monoclinic Fr<sub>2</sub>NpS<sub>3</sub> (C2/c, No. 15)
functional: r²SCAN+rVV10
Np local moment: 2.81 μB

orthorhombic K<sub>2</sub>BeVSe<sub>4</sub> (Fddd, No. 70)
functional: r²SCAN+rVV10
V local moment: 1.08 μB
Se local moment: -0.04 μB

Nb3CrB7 (Cmcm)
functional: DFT-r2SCAN
Cr local moment: 1.08 μB

monoclinic SFRO (Sr<sub>2</sub>FeReO<sub>6</sub>) (C2/m, No. 12)
functional: r²SCAN+U
Fe local moment: 3.49 μB
Re local moment: -0.47 μB

monoclinic LaCeI<sub>5</sub> (P2<sub>1</sub>/m, No. 11)
functional: r²SCAN+rVV10
La local moment: 0.18 μB
Ce local moment: 1.33 μB

orthorhombic FeCoGaAl (Pmmm, No. 47)
functional: DFT-r2SCAN
Fe local moment: 1.88 μB
Co local moment: -1.05 μB

Ni2In-type MnFeGe (P6<sub>3</sub>/mmc, No. 194)
functional: DFT-r2SCAN
Mn local moment: 3.18 μB
Fe local moment: 2.64 μB
Ge local moment: -0.12 μB

Na3Cr3TaSe8 (R-3m)
functional: DFT-r2SCAN
Cr local moment: 3.06 μB
Ta local moment: 0.48 μB

monoclinic AmSn(PO<sub>4</sub>)<sub>2</sub> (C2/m, No. 12)
functional: DFT-r2SCAN
Am local moment: 6.39 μB

tetragonal CuMnTeO<sub>6</sub> (P4<sub>2</sub>nm, No. 102)
functional: r²SCAN+U
Cu local moment: -0.85 μB
Mn local moment: 2.99 μB

Sc6IrAs2 (P-62m)
functional: DFT-r2SCAN
Ir local moment: 0.10 μB

Ba4TaAs4 (P42/nmc)
functional: r²SCAN+rVV10
Ba local moment: 0.06 μB
Ta local moment: 0.14 μB

cubic Nb<sub>6</sub>VRh (Pm-3, No. 200)
functional: DFT-r2SCAN
V local moment: 1.46 μB

monoclinic Mg<sub>2</sub>MnIn<sub>3</sub>S<sub>8</sub> (C2/m, No. 12)
functional: DFT-r2SCAN
Mn local moment: 3.78 μB

orthorhombic Y<sub>7</sub>Ni<sub>2</sub>S<sub>2</sub> (Imm2, No. 44)
functional: DFT-r2SCAN
Ni local moment: 0.08 μB

TaRuP (P-62m)
functional: DFT-r2SCAN
Ta local moment: 0.08 μB
Ru local moment: 0.13 μB

orthorhombic Ti<sub>6</sub>MoFe<sub>5</sub> (Immm, No. 71)
functional: DFT-r2SCAN
Mo local moment: 0.38 μB

rhombohedral GdSb<sub>5</sub>O<sub>12</sub> (R-3m, No. 166)
functional: DFT-r2SCAN
Gd local moment: 6.95 μB

orthorhombic TaVNi (Imma, No. 74)
functional: DFT-r2SCAN
Ta local moment: 0.07 μB
V local moment: 0.31 μB
Ni local moment: 0.38 μB

monoclinic CsZnFe<sub>2</sub>Cl<sub>8</sub> (C2/m, No. 12)
functional: r²SCAN+U+rVV10
Fe local moment: 3.71 μB

FeRhPt2 (Cmmm)
functional: DFT-r2SCAN
Fe local moment: 3.43 μB
Rh local moment: 0.64 μB
Pt local moment: 0.37 μB

cubic AlW<sub>4</sub>S<sub>8</sub> (F-43m, No. 216)
functional: DFT-r2SCAN
W local moment: 0.15 μB

tetragonal CrV<sub>2</sub>O<sub>6</sub> (P4<sub>2</sub>/mnm, No. 136)
functional: r²SCAN+U
Cr local moment: 2.30 μB
V local moment: 0.64 μB

rhombohedral RbNa<sub>2</sub>PuF<sub>6</sub> (R3, No. 146)
functional: DFT-r2SCAN
Pu local moment: 4.36 μB